DFT results

According to r2SCAN + spin-orbit coupling, FrF$_2$ in I4/mmm, tetragonal has a magnetocrystalline anisotropy coefficient of 0.041 MJ/m³ and a magnetic anisotropy energy (MAE) of 0.0094 meV per magnetic atom.